According to r2SCAN on r2SCAN+rVV10 geometries, a surface Zn atom (bonded to 4 O; 1.6 Å below the surface's top heavy atom; one of 8 alike) of hydroxylated wurtzite ZnO(10-10), with 3.0 terminal OH, 3.0 bridging OH and 3.0 H2O per nm² has a ground-state Bader charge of Zn of 1.28 e, an atoms-in-molecules (AIM) charge on Zn with the core vacancy present and its charge counted of 1.88 e and a spread of initial-state Zn 2p3/2 binding-energy shifts over like sites (maximum minus minimum) of 0.07 eV.